DFT results

Q: What does optB88-vdW//rev-vdW-DF2 give for the reaction H2* → 2 H* on Ru(0001) precovered with 1.3 cymene per nm² (1.59 nm² cell, cymene: p-cymene) (remark: the same calculation in rev-vdW-DF2 missed its lab check on clean surfaces' barriers; an adsorbed state may be short-lived; the top lies below the separated reactants or products)?
A: The activation barrier from the adsorbed reactant is -0.03 eV.